DFT results

PBEsol on HSE06 geometries predicts that the Al<sub>Hf</sub>–Cu<sub>i</sub> complex in baddeleyite-type hafnia (charge -1, spin 1/2, about C1 symmetry, nucleus: O with 1 Al at 1.89 Å, 1 Cu at 1.95 Å and 2 Hf at 2.12 to 2.16 Å, 1.95 Å from the atom with the most spin) (remark: this charge is never the stable one; the sign means little, as η is near 1) has a quadrupole coupling eQVzz/h of ¹⁷O of -2.10 MHz.

r²SCAN on HSE06 geometries predicts that C on O's site next to Ga on Al's site in α-Al2O3 (R-3c) (charge +3, spin 1/2, about C1 symmetry, nucleus: O with 3 Al at 1.84 to 1.96 Å and 1 Ga at 1.91 Å, 2.58 Å from the atom with the most spin) has a quadrupole coupling eQVzz/h of ¹⁷O of 3.10 MHz and a net spin on the atom (in its Voronoi cell) of 0.052 electrons.